We ran rev-vdW-DF2 on the reaction Ir(MeCp)(cod)(g) + 9/2 chd(g) → Ir(s) + 9/2 C6H6(g) + 7 C2H4(g) (chd: 1,3-cyclohexadiene, cod: 1,5-cyclooctadiene) (remark: this method missed its lab check, putting depositions too far uphill) and found that its reaction energy (electronic) is 0.84 eV, its reaction free energy at 200 °C with each gas at 1 bar is -4.35 eV, its reaction free energy at 300 °C with each gas at 1 bar is -5.33 eV and its reaction free energy at 400 °C with each gas at 1 bar is -6.30 eV. When the reaction Ru(acac)2(CO)2(g) → Ru(s) + 5/2 C2H4(g) + 6 CO(g) + CH4(g) (acac: acetylacetonate) is calculated with optB88-vdW//rev-vdW-DF2 (remark: this method missed its lab check, putting depositions too far uphill), the reaction energy (electronic) is 7.80 eV, the reaction free energy at 200 °C with each gas at 1 bar is 0.79 eV, the reaction free energy at 300 °C with each gas at 1 bar is -0.52 eV and the reaction free energy at 400 °C with each gas at 1 bar is -1.81 eV. When the reaction MoO2F2(g) + 2 H2(g) + 2/3 NH3(g) → Mo(s) + 1/3 N2(g) + 2 H2O(g) + 2 HF(g) is calculated with r²SCAN+rVV10//rev-vdW-DF2 (remark: this method missed its lab check, putting depositions too far uphill), the reaction energy (electronic) is 0.90 eV, the reaction free energy at 200 °C with each gas at 1 bar is 0.66 eV, the reaction free energy at 300 °C with each gas at 1 bar is 0.55 eV and the reaction free energy at 400 °C with each gas at 1 bar is 0.45 eV. We ran optB88-vdW//rev-vdW-DF2 on the reaction Rh(acac)(cod)(g) + 3/4 CH3CH2OH(g) → Rh(s) + 7/4 CH2CO(g) + 5 C2H4(g) + CO(g) (acac: acetylacetonate, cod: 1,5-cyclooctadiene) (remark: this method missed its lab check, putting depositions too far uphill) and found that its reaction energy (electronic) is 6.25 eV, its reaction free energy at 200 °C with each gas at 1 bar is 0.62 eV, its reaction free energy at 300 °C with each gas at 1 bar is -0.42 eV and its reaction free energy at 400 °C with each gas at 1 bar is -1.45 eV.